Calculated properties

At the PBEsol level, Ga<sub>2</sub>AlN<sub>2</sub>As (space group Imm2, No. 44) shows a density of states within about 0.2 eV of the Fermi level of 0.126 states/eV per atom.

At the r2SCAN level, Sb<sub>4</sub>S<sub>2</sub>SeTe<sub>3</sub> (space group Imm2, No. 44) shows a density of states within about 0.2 eV of the Fermi level of 0.383 states/eV per atom.

According to r2SCAN+SOC, Ca<sub>2</sub>RuIrO<sub>6</sub> (space group C2/m, No. 12) has a density of states within about 0.2 eV of the Fermi level of 0.379 states/eV per atom, a largest spin moment on one atom of 1.408 μB and a largest orbital moment on one atom, in size of 0.152 μB.

At the PBEsol level, InAl2B2BiSb4 (space group Imm2) (+1.5% shear strain between [001] and [100]) shows a density of states within about 0.2 eV of the Fermi level of 0.128 states/eV per atom, an energy relative to the unstrained cell of 0.679 meV/atom and a shear stress of 0.574 GPa.